## Ru(0001), with a quarter layer of O in hcp hollows (2×2), surface Ru atom (bonded to 9 Ru, and to O of the adsorbate; 1.2 Å below the adsorbate-free surface's top heavy atom) beside intact adsorbed O3, coverage 0.99 per nm²
r²SCAN+rVV10 results
remark: at best metastable, as a reacted form is lower
shortest Ru–Ru bond length: 2.59 angstrom
largest bond length d(Ru–Ru): 2.72 angstrom
r(Ru_surf–O_ads): 1.95 angstrom